Computed values

When monoclinic HfAu2SSe2 (C2/m) is calculated with PBEsol, the theoretical lowest direct bandgap is 0.245 eV. When tetragonal CdBaAsF (P4/nmm) (ε_[001] = -0.75%, uniaxial) is calculated with DD-RSH-CAM, the theoretical lowest direct bandgap is 1.875 eV. We ran Hartree-Fock on rhombohedral Al7Sb5As2 (R3m) (external pressure of 4.5 GPa) and found that its theoretical lowest direct bandgap is 6.740 eV. When triclinic C16H4Cl4N4 (P-1) (external pressure of 0.5 GPa) is calculated with r2SCAN+D3(BJ), the theoretical lowest direct bandgap is 1.730 eV. When thortveitite-type Sc2Ge2O7 (C2/m) (at 12 GPa) is calculated with BEEF-vdW, the theoretical lowest direct bandgap is 4.715 eV. When trigonal TiZr2S4Se2 (P3m1) is calculated with r2SCANh, the theoretical lowest direct bandgap is 0.826 eV. We ran revM06 on trigonal LaLi3Sb2 (P-3m1) and found that its theoretical lowest direct bandgap is 2.291 eV. When trigonal HfZr2S2Se4 (P3m1) ((0001) plane strained biaxially by +1.5%) is calculated with rVV10, the theoretical lowest direct bandgap is 0.957 eV.